Ge2SSe, sheet, +1.2% biaxial strain in its plane
functional: DFT-PBE
ionisation energy: 4.8 eV